crystal, symmetry, system, functional, result, lab value
Mg2Cd2HgSeTe4, "Cm, no. 8", -, DFT-HSE06, a-axis lattice constant 23.67 Å; b 4.563 Å; unit cell dimension c 6.407 Å; D_calc 5.298 g/cc; average nearest-neighbor distance ⟨d_NN⟩ 2.733 Å; β (conventional cell) 105.6 °, -
AlInO2, "I4mm, no. 107", -1% [110] uniaxial strain, DFT-r2SCAN, a-axis lattice constant 3.616 Å; unit cell dimension c 9.115 Å; D_calc 4.844 g/cc; average nearest-neighbor distance ⟨d_NN⟩ 1.974 Å; shortest bond length from Al to its first coordination sphere 1.891 Å; maximum first-shell bond length around aluminum 1.891 Å, -
HgO, P3221, +3% biaxial strain in the (11-20) plane, r2SCAN+D3(BJ), a-axis lattice constant 3.646 Å; unit cell dimension c 9.024 Å; D_calc 10.69 g/cc; perpendicular strain ε_⊥ along the (11-20) normal -2.572 %, "unstrained HgO (trigonal, P3121): a = 3.577, c = 8.681 Å, density = 11.14 g/cm³"
MnZn2CoSe4, P-42m, +1.5% uniaxial strain along [001], DFT-HSE06, a-axis lattice constant 5.778 Å; unit cell dimension c 5.870 Å; D_calc 4.750 g/cc; average nearest-neighbor distance ⟨d_NN⟩ 2.525 Å; shortest bond length from Se to its first coordination sphere 2.520 Å; maximum first-shell bond length around selenium 2.544 Å, -